Calculated properties

Formula & Symmetry & Case & Theory & Remark & Result \\
\hline
HgGeS & Pmmn & (001) surface & r²SCAN+rVV10 & perhaps lowered by a distortion & surface energy γ 0.31 J/m^2 \\
antiperovskite Ca3PbO & Pm-3m & - & r²SCAN+rVV10 & - & density 5.10 g/cc; energy above the lowest-energy combination of other phases -56 meV atom⁻¹; energy of cohesion 4.32 eV/atom \\
BiIn4Te3 & I4/mmm & interstitial P & r²SCAN+rVV10 & with the framework broken & binding energy (BE) of one additional P atom -1.11 eV \\
trigonal ordered Cd$_{0.125}$Zn$_{0.875}$O & P3m1 & - & HSE06 & - & computed SOC-corrected band gap 2.21 eV \\
In26AsN27 & F-43m & - & r²SCANh & - & net magnetization 0.00 Bohr magnetons per atom \\
tetragonal BeS$_5$Zn$_4$ & I$\bar{4}$m2 & - & r²SCAN+rVV10 & - & density 3.90 g/cc; energy above the lowest-energy combination of other phases 20 meV atom⁻¹; energy of cohesion 3.59 eV/atom \\
L10 GaTi & - & - & r2SCAN & - & formation enthalpy -0.53 eV/atom \\
Rb2TcI4Br2 & I4/mmm & - & HSE06 & - & computed E$_g$ (direct) 1.86 eV; computed SOC-corrected band gap 1.74 eV \\
triclinic BrCo$_8$F$_3$O$_{16}$P$_4$ & P1 & - & r²SCAN+U & - & shear modulus G 49 GPa; elastic modulus 131 GPa \\
V20PdSi4C7 & Cmm2 & - & r2SCAN & - & net magnetization 0.00 Bohr magnetons per atom \\
AgZnInSe3 & Cm & - & r2SCAN & - & cell volume per atom 26.2 Å^3/atom \\
trigonal calcium magnesium nitride & P$\bar{3}$m1 & gap: HSE06, wavelength: 589, thickness: 500 & an independent-particle absorption spectrum (r²SCAN, shifted to HSE06's gap) & - & computed absorption onset relative to the band gap 0.05 eV; real part of the complex refractive index at 589 nm 2.31; Δn(589 nm) 0.098 \\